Simulation summary

With r2SCAN+rVV10, we obtain for a surface Ru atom (bonded to 9 Ru, and to N of the adsorbate; 0.1 Å above the adsorbate-free surface's top heavy atom) beside intact adsorbed MeNH2 on uncovered (0001) face of ruthenium (adsorbate coverage of 0.99 per nm²) a smallest bonded Ru–Ru distance of 2.62 angstrom, a largest bond length d(Ru–Ru) of 2.73 angstrom and a d(Ru–N_ads) of 2.20 angstrom.